Simulation summary

Formula  Symmetry  Method  Crystallographic density Dx [g cm⁻³]  Formation energy with respect to competing phases [meV per atom]  E_coh [eV atom⁻¹]
Bi2ThO5  C2/m  r²SCAN  9.16  53  5.41